DFT results

[DFT-r2SCAN] triclinic BaBS3 (#1): density = 3.15 g/cm³, energy above competing phases = 43 meV/atom, cohesive energy = 4.70 eV/atom
[DFT-HSE06] enargite-type Cu3PS4: theoretical band gap = 2.26 eV
[G₀W₀@r2SCAN, before the exciton] triclinic C7H2N2S2F3 (#2): theoretical band gap by G0W0, before the exciton = 2.99 eV
[DFT-r2SCAN] tetragonal Ti2TaSi2 (#127), (201) face: work function = 4.46 eV